DFT results

formula & space group & system & measured & theory & result \\
\hline
AlN & - & - & band gap 6.2 eV (adamantine, 300 K) & r2SCAN meta-GGA & calculated widest gap near the Fermi level 4.848 eV; calculated gap between filled and empty levels 4.848 eV \\
(010) WVSi4 surface & Cmmm, orthorhombic & d_slab = 15.6 Å & - & DFT (PBEsol) & density of states within about 0.2 eV of the Fermi level 0.540 states/eV per atom \\
(010) NiCoGeSi surface & Pmc21, orthorhombic & d_slab = 17.8 Å & - & r2SCAN meta-GGA & work function 4.31 eV \\
GaAl2N3 & P3m1 & neutral N vacancy (next to 4 Al), 24-atom cell, from the pure elements & - & DFT (PBEsol) & formation energy 5.63 eV \\